Calculated properties

compound  space group  method  volume [Å³/atom]
Sn4PoSe3  Pm  r2SCAN+rVV10  29.3